First-principles data

Within r²SCAN+rVV10, a nanosheet of rhombohedral Hf2N2ClBr (space group R3m) (number of layers: 2) (remark: doubtful) is found to have an E_vac − E_CBM of 4.16 eV.

The (11-20) surface of MgZn2O3 (space group P3m1) (4.9 Å film) was studied in PBE, where its E_vac − E_CBM equals 3.73 eV.